Calculated properties

Formula, Space group, System, Theory, Remark, Result
zinc-blende GeSi, F-43m, Pt substituting for Ge (Pt_Ge), DD-RSH-CAM, -, "shortest Pt–Si bond length, q = -2 2.27 Å; Δr(Pt) from the lattice site, q = -2 0.11 Å"
aqueous half-reaction [Cu(C2H6O7P2)(H2O)3] + e⁻ ⇌ [Cu(C2H6O7P2)(H2O)2]⁻ + H2O, -, "ligand, in any protonation state: 1-hydroxyethane-1,1-diphosphonate", PBE0-D3(BJ)/SMD//B3LYP-D4 with 12 explicit outer waters, the method's mean absolute error on like measurements is 0.19 V, E° vs SHE 0.20 V
Pbca-HfO2 (antipolar orthorhombic polymorph), -, "+1% biaxial strain relative to the polar phase's (001) plane, lowest-energy orientation for this phase", r2SCAN+rVV10, not checked against measurements, minimum pseudocubic lattice parameter 4.956 Å; intermediate axis length of the pseudocubic unit cell 5.069 Å; longest cell edge in the pseudocubic setting 5.283 Å
platinum monosilicide, Pnma, "freestanding 1.08-nm-thick (010)-oriented thin film, 6 monolayers, 300 K, transport along [100]", PBEsol + non-self-consistent spin-orbit coupling on rescaled r2SCAN geometries, not checked against measurements, ballistic conductance per unit width at E − EF = -0.2 eV 5.11 G₀/nm; ballistic conductance per unit width at E − EF = -0.1 eV 5.16 G₀/nm; ballistic conductance per unit width at E − EF = +0.1 eV 5.64 G₀/nm; ballistic conductance per unit width at E − EF = +0.2 eV 5.03 G₀/nm
reaction TiI4(g) + 3/5 [AlI3]2(g) + 7/2 H2(g) → TiAl(s) + 1/5 AlI3(g) + 7 HI(g), -, -, ωB97M-V with measured sublimation enthalpies and rev-vdW-DF2's formation energy of the solid, this method missed its lab check, reaction enthalpy at 298 K 5.66 eV
the aqueous equilibrium [Sn(OH)4(H2O)2] + C2H5NO2 ⇌ [Sn(C2H4NO2)(OH)3(H2O)] + 2 H2O, -, "ligand, in any protonation state: glycinate", r2SCAN-D4/SMD//B3LYP-D4 with no outer waters, "not checked against measurements, and ωB97M-V/SMD's mean absolute error on binding constants is 8.1 log units", log K at 25 °C 7.6
Al(N(CH3)2)2(acac) adsorbed on the Al/Ni-terminated NiAl(110) surface, -, acac: acetylacetonate, RPBE//rev-vdW-DF2, the same calculation in rev-vdW-DF2 missed its lab check, "adsorbate binding energy (negative = attractive) -0.08 eV; formation energy relative to Al(s), CH4(g), H2O(g), NH3(g) and H2(g) 8.79 eV"
rutile TiO2 supercell (8 formula units) with 1 Al and 1 Ta substituting for Ti atoms, -, "lowest-energy config. found, (110) film, -2% biaxial strain, SG Cm, ideal rutile axes a ≤ b, single-domain, 0 K, const. strain", LDA, "the same calculation in r2SCAN+rVV10 missed its lab check; for one orientation of the dopants; the cell is polar, so this may be a frozen ferroelectric's response; undoped rutile TiO2 comes out much too soft", relative permittivity normal to the film between −1 and +1 MV/cm 101; out-of-plane polarization change ΔP⊥ under a field of 1 MV/cm applied in the stiffer sense 7.98 μC/cm²; energy stored per unit volume at a through-thickness field of 1 MV/cm of the stiffer polarity 3.97 J/cm³
gas-phase reaction Co(MeCp)(chd) + NH3 → Co(NH2)(chd) + MeCpH, -, "chd: 1,3-cyclohexadiene", ωB97M(2)//PBE0-D3(BJ), not checked against measurements; far from the other functionals; a ground state's spin is unsure, ΔH_298K for the reaction 372.7 kJ/mol
"single sodium atom on free-standing graphene with a divacancy whose 4 rim atoms alternate N, O, N, ...", -, at the saddle point for penetration through the sheet, r2SCAN+rVV10, -, normal distance to the central plane of the 2D layer 0.00 Å; Bader partial charge of sodium 0.86 e; Hirshfeld moment on Na 0.00 μ_B; net spin moment 0 μ_B; r_min(Na–N) 2.01 Å; r_min(Na–O) 2.03 Å
the second intermediate in the aqueous cleavage of the Si-N bond of Si(NH2)3-N(CH3)2 (a cluster model of SiCN) by water (helped by H3PO4), -, "3 further explicit waters, etchant at 1 mol/L, associative path; at this point: adduct", ωB97M-V/SMD//B3LYP-D4, -, Si-N Wiberg bond order (bond to the leaving group) 0.46; IAO atomic charge at the Si centre 1.74 e; intrinsic atomic orbital (IAO) charge of the departing nitrogen -0.47 e; Wiberg index of the Si–O bond just formed 0.71
"vacancy-compensated Sc-doped Hf0.25Zr0.75O2 (monoclinic, P21/c) with 6.25% Sc on cation sites and 1.56% vacancies on O sites", -, "fully relaxed Zr23Hf7Sc2O63 supercell, one special quasi-random structure", PBEsol, not checked against measurements, minimum pseudocubic lattice parameter 5.126 Å; intermediate axis length of the pseudocubic unit cell 5.194 Å; longest cell edge in the pseudocubic setting 5.287 Å